First-principles data

r2SCAN meta-GGA run on Nb4C3N (P2/c) finished: Nb 4d contribution to N(EF) in states per eV per Nb atom = 0.42, C 2p contribution to N(EF) in states per eV per C atom = 0.11, N 2p contribution to N(EF) in states per eV per N atom = 0.14